Computed values

r²SCAN+rVV10 gives tetragonal La<sub>4</sub>AsS<sub>3</sub> [I4/mmm] a shear elastic modulus of 45.2 GPa, a Young's modulus of elasticity of 115 GPa, a ν of 0.27, a mass density of 5.74 g cm⁻³, a K of 83.1 GPa and a universal anisotropy of 1.8.